Simulation summary

HSE06 (partly with r²SCAN force constants) + T-matrix and Boltzmann transport predicts that C on Ga's site in β-Ga2O3 [C2/m] (tetrahedral Ga site, charge +1, C relaxed off the site, no free-carrier scattering, 1e20 defects/cm³, averaged over directions) (remark: the same calculation in r2SCAN missed its lab check on dopants that give free carriers; the defect's scattering is probably a little low) has a LTC at 300 K with a 20 nm boundary MFP of 4.76 W/mK, a LTC at 300 K with a 100 nm boundary MFP of 7.24 W/mK and a LTC at 300 K with a 1000 nm boundary MFP of 10.7 W/mK.
harmonic transition-state theory on rev-vdW-DF2 gives Ru(acac)2* + H* → Ru(acac)* + Hacac* on Ru(0001) (Hacac: acetylacetone (enol), acac: acetylacetonate) (remark: this method missed its lab check on barriers; the saddle is only one stage's, and another may be higher; DFT didn't follow the whole path) a log10 of the forward rate constant in site⁻¹ s⁻¹ at 200 °C and unit coverages of -6.9, a log10 of the forward rate constant in site⁻¹ s⁻¹ at 300 °C and unit coverages of -3.0, a log10 of the forward rate constant in site⁻¹ s⁻¹ at 400 °C and unit coverages of -0.2 and a base-10 logarithm of the per-site reverse rate constant in s⁻¹ at 300 °C and unit coverages of 2.6.
r²SCAN ΔSCF gives a hydrogen–vacancy defect pair (Hᵢ–V_N) in AlN (aluminum nitride) (charge -2, atom: Al with 3 N at 1.92 to 1.97 Å, 1.9 Å from the defect) (remark: such values missed their lab check, which had only other elements) an Al 2p core-level binding energy shift from the defect-free crystal of -1.87 eV, an initial-state term of ΔEB(Al 2p) (defective minus perfect crystal) of -1.32 eV and a core-hole screening component of the aluminum 2p XPS chemical shift vs. the defect-free crystal of -0.55 eV.
rev-vdW-DF2 gives the reaction Mo((CH3)3CN)* → Mo(CH3C(CH2)(CH3)N)* + H* on Mo(110) (remark: this method puts whole depositions too far uphill; a bond is so stretched that an adsorbate may be little more than its pieces; a ligand is bound by another atom than usual) an energy change of the surface reaction, each species adsorbed on its own of -0.19 eV.
CCSD(T)//ωB97X-D3(BJ) predicts that the gas-phase oxidative addition of SiH₄ to Mo(CO)₅ to form MoH(SiH₃)(CO)₅ (remark: the same calculation in ωB97M-V missed its lab check on transition metals' reaction enthalpies; a species has a lower, rearranged form) has a H(products) − H(reactants) at 298 K of -26.5 kJ/mol.
r2SCAN meta-GGA predicts that gold in an interstitial position (Auᵢ) in alpha-aluminum oxide (M_tot = 0 μ_B at q = +5, M_tot = 1 μ_B at q = +4) (remark: the same atoms are lower as another defect; one charge is never the lowest (negative U); an unsure charge correction; one charge would lose its carrier to a band; such energies were too low in their lab check) has a vertical emission energy for radiative capture of an electron by the defect in charge state +5 of 6.27 eV and a vertical absorption energy for exciting a valence band electron to the defect at charge +5 of 0.88 eV.
r²SCAN with HSE06 band edges predicts that a manganese-for-tantalum substitution (Mn_Ta) in B-tantala (remark: less sure for a partly filled d or f shell; the host's gap is unsure; this method missed its lab check) has a charge-state transition level (2-/3-) referenced to the VBM of 3.42 eV and a charge-state transition level (2-/3-) under the CBM of 1.32 eV.
r2SCAN meta-GGA gives Tc substituting for Ga in monoclinic InGaZnO<sub>4</sub> [P2/m] (cation-ordered structure, total magnetic moment 1 μB for q = +3 and 2 μB for q = +2) (remark: one charge would lose its carrier to a band) a ΔQ (+3/+2) of 1.93 amu^½ Å and a largest atomic displacement between the +3 and +2 charge states of 0.06 angstrom.
RPBE at r²SCAN's lattice gives a vacancy–silicon defect pair (V_O–Si_Hf) in monoclinic hafnia (defect charge -1, O site with CN = 3, C1 point symmetry) a mean Si–O distance (defect Si to 2 O neighbours) of 1.739 angstrom.
r²SCAN+rVV10 predicts that dicarbonyl(cyclopentadienyl)(ethyl)ruthenium adsorbed on a full inhibitor layer of acetylacetone (enol) (bound by Hacac + NH2* → C5H7O2* + NH3; 3.4 per nm²), less one molecule per cell, on amorphous Si₃N₄ surface with 4.3 NH₂ nm⁻² and 4.3 NH nm⁻² (supercell area of 1.16 nm²) (remark: one patch of a glass that a learned potential made; the slab has a lower form) has a closest approach of the molecule's H to any inhibitor O atom of 2.30 angstrom, a height of the precursor Ru atom above the topmost heavy atom of the undisturbed layer of 0.5 angstrom and a net Bader charge of the adsorbed molecule of -0.01 e.
PBEsol + non-self-consistent spin-orbit coupling on rescaled r²SCAN geometries gives an unsupported 1.23-nm-thick nanosheet with (100) faces, made of Ag (silver) [No. 225] (6-layer slab) a g(EF), electronic density of states per atom at the Fermi level of 0.260 states/(eV atom).
r²SCAN ΔSCF predicts that an O atom (of a hydroxyl; neighbours In at 2.11 Å (which has 6 O), In at 2.13 Å (6 O); H at 0.973 Å; 0.97 Å from the defect) at interstitial H (charge +1; as a hydroxyl; nearest metals In at 2.6 Å, In at 2.6 Å, Ga at 2.7 Å, In at 3.1 Å and Zn at 3.2 Å) in amorphous oxide with a metal composition of In:Ga:Zn = 10:1:1 (remark: a learned potential made the glass; without the cell's charged background, about 0.2 eV higher per unit of positive charge) has an oxygen 1s core-level binding energy minus its mean value in the film without defects of 2.13 eV.
r²SCAN-D4/SMD//B3LYP-D4 gives the wet-etch reaction in which NH₃ in water breaks the Si-Si bond of silicon modeled as a Si(SiH₃)(OH)₂-SiH₃ cluster (with 3 extra explicit water molecules and 1 M etchant, via an associative route) (remark: this method missed its lab check; the change with temperature is unreliable) a log10 of the per-bond transition state theory rate in s⁻¹ at 80 °C in 1 M etchant of -2.0.
transition-state theory on optB88-vdW//r²SCAN+rVV10 predicts that HfCl4 adsorbed on a full inhibitor layer of 2,2,6,6-tetramethyl-3,5-heptanedione (enol) (bound by Hthd + OH* → C11H19O2* + H2O; 1.4 per nm²), less one molecule per cell, on amorphous SiO2 with 4.1 OH per nm² (1.45 nm² cell, gas at 10 Pa) (remark: not checked against measurements; one patch of a glass that a learned potential made; the slab has a lower form; with estimated vibrations) has a lg θeq for molecular adsorption at 250 °C, with no reactions considered of -0.1.
r2SCAN meta-GGA predicts that an O atom (bonded to 2 In and 2 Ga; 3.22 Å from the defect) at an O vacancy (charge 0; the missing O was bonded to 3 In; nearest metals In at 1.8 Å, In at 2.0 Å, In at 2.6 Å, Ga at 3.4 Å and Ga at 4.0 Å) in amorphous In-Ga-Zn oxide (In:Ga:Zn = 1:2:1) (remark: not checked against measurements; a learned potential made the glass; includes a lasting rearrangement of the glass; with the core hole its sign may differ) has a ΔEB(O 1s, initial state) with respect to the pristine-film O average of -0.39 eV and an initial-state O 1s core-level binding energy shift relative to the same atom in the defect-free structure of -0.30 eV.
r2SCAN meta-GGA gives an O atom (neighbours Ga at 1.84 Å (which has 4 O), Ga at 1.89 Å (3 O), Zn at 2.14 Å (4 O), Zn at 2.24 Å (5 O); 5.15 Å from the defect) at an O vacancy holding one H (charge 0; as H on metal; the missing O was bonded to 1 In and 3 Ga; nearest metals Ga at 1.8 Å, Ga at 2.0 Å, Ga at 2.4 Å, In at 2.5 Å and Ga at 3.3 Å) in amorphous oxide with a metal composition of In:Ga:Zn = 1:4:1 (remark: a learned potential made the glass; this form is never the stable one in HSE06) a s-like net spin within the atom's PAW radius of 0.004 electrons and a spin-up minus spin-down p occupancy of the atom's PAW sphere of 0.051 electrons.
harmonic transition-state theory on optB88-vdW//rev-vdW-DF2 gives the reaction iPr-amd* → CH3CH(CH3)NCCH3* + CH3CH(CH3)N* on Si-terminated CoSi2(111) (iPr-amd: N,N'-diisopropylacetamidinate) (remark: the same calculation in rev-vdW-DF2 missed its lab check on barriers) a decadic logarithm of the forward rate coefficient in s⁻¹ at 200 °C of 4.2, a decadic logarithm of the forward rate coefficient in s⁻¹ at 300 °C of 5.8, a decadic logarithm of the forward rate coefficient in s⁻¹ at 400 °C of 7.0 and a base-10 logarithm of the per-site reverse rate constant in s⁻¹ at 300 °C and unit coverages of 3.4.
RPBE//rev-vdW-DF2 predicts that cyclo[CH(CH₂CH₃)CH₂CH₂CH₂CH₂]* → cyclo[C(CH₂CH₃)CH₂CH₂CH₂CH₂]* + H* on Ni-terminated δ-Ni₂Si(100) (axes b < a < c) has a saddle-point energy with respect to the gaseous reactant of 1.43 eV.
ωB97M-V//ωB97X-D3(BJ) gives the gas-phase dissociation TaF5(AsH3)⁺ (in loosely held pieces) → TaF4(AsH3)⁺ + F (remark: not checked against measurements) a dissociation energy (T = 0 K) of 3.18 eV.
scalar-relativistic r²SCAN gives a two-atom system of uncharged Ne and V in free space (lowest-energy state found, with respect to the isolated atoms) (remark: not checked against measurements; r2SCAN's free V atom has a configuration that isn't the lowest in CCSD(T)) an interaction energy ΔE_int at 0.7 Å of 164.6 eV, an interaction energy ΔE_int at 0.8 Å of 104.7 eV, an interaction energy ΔE_int at 0.9 Å of 69.60 eV, an interaction energy ΔE_int at 1 Å of 46.66 eV, an interaction energy ΔE_int at 1.1 Å of 30.49 eV and an interaction energy ΔE_int at 1.2 Å of 19.54 eV.
r2SCAN meta-GGA predicts that the asymmetric 26.5° grain boundary (7 -12 4)/(-13 -6 2) (Σ19) in fcc Cu (remark: may depend on the cell's size) has an excess volume per area, ΔV/A of 0.21 angstrom and a minimum Cu-Cu distance of 2.30 angstrom.
CCSD(T)//PBE0-D3(BJ) gives the gas-phase reaction Pt(CH3)3Cp → Pt(CH3)3 + Cp (remark: not checked against measurements) a 298 K enthalpy of reaction of 322.6 kJ/mol.
r²SCAN+rVV10//rev-vdW-DF2 predicts that the reaction Al(C2H5)(CH3O)* → Al(CH3O)* + C2H5* on Al-terminated Al3Ta(110) (remark: the same calculation in rev-vdW-DF2 missed its lab check) has a forward activation barrier from the adsorbed reactant of 1.04 eV.
ωB97X-D3(BJ) gives gaseous WF3Cl2⁺ (singlet, cation of: dichlorotrifluorotungsten) a minimum W–F distance between central atom and ligand of 1.799 angstrom, a longest W–F distance from the central atom to a ligand of 1.816 angstrom, a center-to-ligand W-Cl separation of 2.166 angstrom, a θ_Cl-W-Cl of 113 °, a narrowest Cl–W–F angle of 92 ° and a largest chlorine–tungsten–fluorine bond angle of 123 °.
PBE0-D3(BJ)//ωB97X-D3(BJ) predicts that the gas-phase ion-pair formation e⁻ + InMe(OtBu) → In(OtBu)⁺ + CH3⁻ + e⁻ (remark: not checked against measurements) has a 0 K thermochemical limit for the reaction of 8.77 eV.
PBEsol Born charges predicts that the cell's unreacted Si-H bonds (3, held in place) around the step N-H* + SiMe3(NMe2) → N-SiMe3* + HNMe2 on Si(100)-(2×1) surface made up of H–Si–Si–NH₂ dimers with all NH₂ groups on one side of the row (simulation cell of 1.2 nm²) (remark: not checked against measurements; rough, from few k-points) has an integrated molar absorption coefficient summed over their IR stretching bands (before the step, field normal to the surface) of 49 km/mol.
HSE06-D3(BJ)//r²SCAN+rVV10 predicts that the reaction O-H* + Ru(tmm)(CO)3 → O-Ru(CO)3(tmm·H)* (Ru(tmm)(CO)3 = tricarbonyl(trimethylenemethane)ruthenium) at a full inhibitor layer of acetic acid (bound by AcOH + OH* → C2H3O2* + H2O; 3.4 per nm²) on model native oxide of W: a-WO₃, 4.1 OH nm⁻² (supercell area of 1.46 nm²) (remark: not checked against measurements; one patch of a glass that a learned potential made) has a reaction energy with the products still adsorbed, referenced to the separated reactants of 0.47 eV.
DFT (PBEsol) predicts that monolayer SnSe in the SnS structure (-2% equibiaxial strain, relaxation seeded with a polar structure) (remark: not checked against measurements; it has no polar well) has an energy of the valence band top measured from the vacuum level above of -3.919 eV and an energy of the conduction band bottom with the top-side vacuum level set to zero of -3.382 eV.
rev-vdW-DF2 gives Al(N(CH3)2)2Cp adsorbed on Al-terminated RuAl(100) a change in zero-point energy upon adsorption of -0.01 eV, a net QTAIM charge on the adsorbate of -1.90 e, a ΔΦ upon adsorption (1 adsorbate per 1.61 nm²) of -0.43 eV and a largest harmonic frequency of the adsorbed species of 3082 cm^-1.
rev-vdW-DF2 predicts that an adlayer of CHC on Ru/Si-terminated CsCl-type RuSi(110) (0.97 nm² cell) (remark: not checked against measurements; lies above a mixture of thinner and denser layers in rev-vdW-DF2) has a ΔEf per adsorbate at 8.2 nm^-2 vs. CH₄(g) and H₂(g), mean of 3.84 eV.
B3LYP-D4/C-PCM predicts that Hf-O bond breaking by HF₂⁻(aq) in HfO₂ modeled as a Hf(OH)₃-OHf(OH)₃ cluster (no further explicit waters, etchant at 1 mol/L, a path on which the metal first binds the new group) (remark: this method missed its lab check; the metal has fewer neighbors than in many solids, so may react far more easily than its film; the metal may hold too few waters; with so few waters the separated reactants lie too high, so the etchant seems too reactive; ωB97M-V's barriers on metals are below measured ones; forms with a further bridge, which can be much lower, were left out) has a Gibbs free energy at 25 °C of the upper point relative to the lower point (points taken from the ωB97M-V barrier) of 63.2 kJ/mol.
HISS gives oxygen vacancy near the a-SiO₂/a-InGaZnO₄ interface (6.3 Å deep in a-InGaZnO₄, measured from interface 2) (remark: one site in one model; one charge is only metastable; the glass itself may hold the carrier; an unsure charge correction; a lower structure may be missing; the same calculation in HSE06 missed its lab check) a (+2/0) charge transition level above the VBM of amorphous InGaZnO₄ of 3.78 eV.